DFT results

Fe9CoPt2 [P2/m, no. 10], shear strain of +1.2% between the [001] and [010] directions
functional: EAM (force field)
energy relative to the unstrained cell: 0.542 meV/atom
shear stress: 1.256 GPa

W2MoSi6 [C222, no. 21], -1.5% [001] uniaxial strain
functional: PBEsol
lattice constant a: 4.599 Å
lattice constant b: 7.975 Å
lattice constant c: 6.498 Å
density: 8.810 g/cm³
mean distance to the nearest neighbour: 2.532 Å
shortest distance from Si to its first shell of neighbours: 2.525 Å

PdCoSi4 [P4/mmm], +1.5% biaxial strain in the (001) plane
functional: PBEsol
strain normal to the (001) plane: -2.137 %

Ti3Bi [P63/mmc, no. 194], (0001) biaxial strain, ε = +1%
functional: PET-OMAD-S (machine-learned potential)
volume: 18.2 Å³ per atom

HfZr2Nb2N5 [I4mm], at 5 GPa
functional: PBEsol
lattice constant a: 3.142 Å
lattice constant c: 22.28 Å
density: 9.313 g/cm³
mean distance to the nearest neighbour: 2.204 Å
shortest distance from Nb to its first shell of neighbours: 2.222 Å
longest distance from Nb to its first shell of neighbours: 2.253 Å

Sc3AlN4 [C2/m, no. 12]
functional: r2SCANh
calculated band gap: 1.35 eV

Li3NbAs2Cl2 [Fmm2, no. 42], 3 GPa
functional: revPBE
remark: doubtful
density of states within about 0.2 eV of the Fermi level: 0.361 states/eV per atom

Fe2IrPd [P4/mmm, no. 123], (001) biaxial strain, ε = -1.6%
functional: RPBE
largest spin moment on one atom: 2.808 μB

ScBN2 [P3m1, no. 156], 4 GPa
functional: PBEsol
lattice constant a: 3.008 Å
lattice constant c: 4.977 Å
density: 3.567 g/cm³
mean distance to the nearest neighbour: 1.679 Å
mean distance from the Sc site to its 4 nearest neighbours: 1.997 Å

ilmenite-type LiNbO3, (0001) biaxial strain, ε = -2.4%
functional: r2SCAN+D3(BJ)
energy relative to the unstrained cell: 13.93 meV/atom
mean in-plane stress, positive in tension: -8.682 GPa

PbSi4C3Ge2 [R3m, no. 160], 2 GPa
functional: rev-vdW-DF2
density of states within about 0.2 eV of the Fermi level: 0.193 states/eV per atom

CdSnPAs [R3m, no. 160], -1.6% [0001] uniaxial strain
functional: PBE+D3
density of states within about 0.2 eV of the Fermi level: 0.230 states/eV per atom
mean Fermi velocity: 3.536 10⁵ m/s
energy relative to the unstrained cell: 1.603 meV/atom
uniaxial stress, positive in tension: -1.188 GPa

In2Al2As2SbP [Pm]
functional: GW (G0W0 from PBEsol)
calculated smallest direct gap: 0.818 eV

RuCo3Si4 [R3]
functional: WC
remark: doubtful: differences from other cells or methods may come from unequal k-meshes, smearings or other settings
density of states within about 0.2 eV of the Fermi level: 0.644 states/eV per atom
spin polarisation near the Fermi level: -27.86 %
largest spin moment on one atom: 0.211 μB

antiperovskite Ca3SnO [Pm-3m, no. 221], keeping the Ca3PbO lattice
functional: r²SCAN
calculated band gap: 0.17 eV

RuCoNiSi6 [P3m1, no. 156]
functional: PET-OMat-S (machine-learned potential)
shear modulus (Hill average): 39.76 GPa
Young's modulus (Hill average): 109.7 GPa
elastic constant C11: 195.1 GPa
elastic constant C12: 117.6 GPa
elastic constant C13: 130.7 GPa
elastic constant C33: 221.5 GPa